NiTa2Te2O10 (P-1, #2) by r2SCAN+U → rms displacement along one axis at 0 K (Ni) 0.041 Å, rms displacement along one axis at 0 K (Ta) 0.028 Å, rms displacement along one axis at 0 K (Te) 0.033 Å, rms displacement along one axis at 0 K (O) 0.056 Å
CoMnO4 (Pmc21, #26) by r2SCAN+U+rVV10 and HSE06 → elastic constant (C11) 356 GPa, elastic constant (C12) 83.9 GPa, elastic constant (C13) 21.8 GPa, elastic constant (C22) 346 GPa, elastic constant (C23) 20.9 GPa, elastic constant (C33) 48.3 GPa
Mg3HgTe4 (P-43m, #215) by r2SCAN with spin–orbit coupling → undoped conductivity over relaxation time (900 K) 0.0017 ×10¹⁸ per Ω m s
CaZnPb (P63mc, #186) by r2SCAN with spin–orbit coupling (remark: The undoped crystal's own electrons and holes change the coefficient by 10 μV/K or more up to 10²⁰ per cm³ at 300 K, up to 10²⁰ at 600 K and up to 10²¹ at 900 K, and the second set's often at heavier doping and lower temperature too. Those values, of which some even have their sign reversed, hang on the overlap, and on giving electrons and holes the same relaxation time. r2SCAN can close a real gap. HSE06 gives these bands no gap) → undoped Seebeck coefficient (a, 300 K) -36 μV/K, undoped Seebeck coefficient (a, 600 K) -64 μV/K, undoped Seebeck coefficient (a, 900 K) -79 μV/K, undoped Seebeck coefficient (c, 300 K) -1 μV/K, undoped Seebeck coefficient (c, 600 K) -5 μV/K, undoped Seebeck coefficient (c, 900 K) -6 μV/K
K4CaU3O12 (Im-3m, #229) by r2SCAN → strongest Raman line 732 cm-1, strongest Raman line percent of area 68, strongest Raman line efficiency 500 ×10⁻⁹ per cm per sr, total Raman efficiency 730 ×10⁻⁹ per cm per sr, mean electronic permittivity 4.12
Mn2HfTe4 (C2/m, #12) by r2SCAN+rVV10 → mean on site force constant (Mn) 60 N/m, mean on site force constant (Hf) 116 N/m, mean on site force constant (Te) 95 N/m
BaGeB2Se6 (P1) by r2SCAN → largest Pockels coefficient 5.38 pm/V, largest n3r 91.7 pm/V, largest n3r over the permittivity along the field 7.76 pm/V
Pb9TiO11 (P4, #75), n-type carriers by HSE06 with spin–orbit coupling → Seebeck coefficient at 300 K (doping 1e+18 per cm³) -413 μV/K, Seebeck coefficient at 300 K (doping 1e+19 per cm³) -224 μV/K, Seebeck coefficient at 300 K (doping 1e+20 per cm³) -95 μV/K, Seebeck coefficient at 300 K (doping 1e+21 per cm³) -25 μV/K
C6H2KN3O7 (P21/m), electrons by r2SCAN with spin–orbit coupling (remark: The electrons are so heavy that they may hop rather than move in bands, which the calculation assumes) → Seebeck coefficient at 900 K (doping 1e+18 per cm³) -807 μV/K, Seebeck coefficient at 900 K (doping 1e+19 per cm³) -608 μV/K, Seebeck coefficient at 900 K (doping 1e+20 per cm³) -410 μV/K, Seebeck coefficient at 900 K (doping 1e+21 per cm³) -208 μV/K
PbBrCl (Pnma, #62), n-type carriers by HSE06 with spin–orbit coupling → highest power factor over relaxation time (300 K) 14 ×10¹⁰ W/(m K² s), highest power factor over relaxation time (600 K) 27 ×10¹⁰ W/(m K² s), highest power factor over relaxation time (900 K) 37 ×10¹⁰ W/(m K² s)
Ba6PtS5 (C2/m) by r2SCAN+rVV10 → isochoric specific heat at 298 K 0.245 J/(g K)
Fe2VAl (Fm-3m, #225), 300 K by r2SCAN → median free path (heat carriers) 66 nm, median speed (heat carriers) 3.7 km/s, median lifetime (heat carriers) 21 ps
Pb2Mn2CrO9 (P-1, #2) by r2SCAN+U (remark: without LO-TO splitting) → highest zone-center phonon frequency 953 cm-1
MgHgSe2 (P3m1) by r2SCAN with spin–orbit coupling (remark: The undoped crystal's own electrons and holes change the coefficient by 10 μV/K or more up to 10¹⁸ per cm³ at 600 K and up to 10¹⁹ at 900 K, and the second set's often at heavier doping and lower temperature too. Those values, of which some even have their sign reversed, hang on the gap, and on giving electrons and holes the same relaxation time. r2SCAN usually makes a gap too narrow. HSE06 gives these bands a gap of 1.03 eV) → undoped Seebeck coefficient (600 K) -426 μV/K, undoped Seebeck coefficient (900 K) -285 μV/K
BaFe2(PO4)2 (P1), at 300 K by r2SCAN+U → lattice thermal conductivity 3.0 W/(m K), isotopically pure lattice thermal conductivity 3.0 W/(m K), lattice thermal conductivity in 100 nm grains 2.4 W/(m K), lattice thermal diffusivity 1.3 mm²/s, isochoric heat capacity 2.32 MJ/(m³ K), heat capacity weighted anharmonic linewidth percent of frequency 2.4
MgSnTeO6 (P-31c, #163), 300 K by r2SCAN → lattice thermal conductivity 8.9 W/(m K), isotopically pure lattice thermal conductivity 9.2 W/(m K), lattice thermal conductivity in 100 nm grains 5.9 W/(m K), lattice thermal diffusivity 3.5 mm²/s, isochoric heat capacity 2.56 MJ/(m³ K), heat capacity weighted anharmonic linewidth percent of frequency 1.3
ScSbO4 (Cmmm, #65) by HSE06 → electronic permittivity 3.90, refractive index 1.97, birefringence 0.183, reflectance below the gap 0.107, electronic polarisability 8.35 Å³ per formula unit
CaAu2SnS4 (I222, #23), n-type carriers by HSE06 with spin–orbit coupling → Seebeck coefficient at 300 K (doping 1e+18 per cm³) -397 μV/K, Seebeck coefficient at 300 K (doping 1e+19 per cm³) -206 μV/K, Seebeck coefficient at 300 K (doping 1e+20 per cm³) -63 μV/K
MgTe (P42/mnm, #136), 300 K by r2SCAN+rVV10 → lattice thermal conductivity 4.4 W/(m K), isotopically pure lattice thermal conductivity 4.5 W/(m K), lattice thermal conductivity in 100 nm grains 3.0 W/(m K), lattice thermal diffusivity 3.9 mm²/s, isochoric heat capacity 1.12 MJ/(m³ K), heat capacity weighted anharmonic linewidth percent of frequency 1.5
CuGaSeS (I212121, #24) by r2SCAN → elastic constant (C11) 105 GPa, elastic constant (C12) 62.9 GPa, elastic constant (C13) 62.4 GPa, elastic constant (C22) 106 GPa, elastic constant (C23) 63.4 GPa, elastic constant (C33) 108 GPa
SrYCuSe3 (Cmcm, #63) by r2SCAN (remark: without LO-TO splitting) → highest zone-center phonon frequency 209 cm-1
half-Heusler HfRhBi by r2SCAN (remark: signs depend on the cell's orientation) → piezoelectric stress coefficient (e14) -0.38 C/m²
B-type Sc2O3, 600 K by r2SCAN → cubic forces at classical thermal displacements percent of harmonic 19, four phonon percent of heat carrying phonons scattering 17, tunnelling percent of conductivity 33
Ba4ZrTi3O12 (I4mm), holes by r2SCAN with spin–orbit coupling → Seebeck coefficient at 600 K (doping 1e+18 per cm³) 731 μV/K, Seebeck coefficient at 600 K (doping 1e+19 per cm³) 532 μV/K, Seebeck coefficient at 600 K (doping 1e+20 per cm³) 336 μV/K, Seebeck coefficient at 600 K (doping 1e+21 per cm³) 154 μV/K
MgSnF6 (R-3, #148) by r2SCAN → mean phonon frequency (Mg) 343 cm-1, mean phonon frequency (Sn) 225 cm-1, mean phonon frequency (F) 312 cm-1
Hf3TiN4 (R-3m) by r2SCAN (remark: without LO-TO splitting) → highest zone-center phonon frequency 533 cm-1
Sr2YNbO6 (P21/c) by r2SCAN → band gap's slope at 300 K (by vibrations at a fixed lattice) -0.57 meV/K, band gap's zero point shift (by vibrations at a fixed lattice) -588 meV, band gap's shift at 300 K (by vibrations at a fixed lattice) -681 meV
NaBa2AgO4 (P4/mmm, #123), 600 K by r2SCAN → median free path (heat carriers) 6.6 nm, median speed (heat carriers) 2.5 km/s, median lifetime (heat carriers) 2.9 ps
Chevrel-phase YMo6S8 by r2SCAN → rms displacement at 298 K (Y, c) 0.068 Å, rms displacement at 298 K (Y, perpendicular to c) 0.285 Å, rms displacement at 298 K (Mo, c) 0.060 Å, rms displacement at 298 K (Mo, perpendicular to c) 0.065 Å, rms displacement at 298 K (S, c) 0.076 Å, rms displacement at 298 K (S, perpendicular to c) 0.081 Å
V3Ga2N (P4132) by r2SCAN → mean phonon frequency (V) 243 cm-1, mean phonon frequency (Ga) 200 cm-1, mean phonon frequency (N) 522 cm-1
BaSeF (C2/m, #12) by r2SCAN+rVV10 → nearest neighbours (Se–Se) 2.37 Å, nearest neighbours (Ba–F) 2.66 Å
SrLaON (R3m) by r2SCAN → rms displacement at 298 K (N, c) 0.089 Å, rms displacement at 298 K (N, perpendicular to c) 0.088 Å